Simulation summary

CuGaZn (Pmmm), on the lattice of CuGaAl | DFT-PBEsol | calculated Eg: 0.00 eV
ordered Mg0.25Zn0.75O (P3m1), -2.4% biaxial strain in the (0001) plane | PET-OMAD-S (machine-learned potential) | E_strain: 9.506 meV atom⁻¹ | average of the two in-plane principal stresses (tension taken as positive): -5.288 GPa
TiHfCN (P4/mmm), -0.8% uniaxial strain along [001] | DFT-PBEsol | wavenumber of the lowest-lying optical phonon at the Brillouin zone centre (negative if imaginary): 225.7 1/cm
Sr2CaRu3O9 (Cmmm) | DFT (LDA) | calculated Eg: 0.00 eV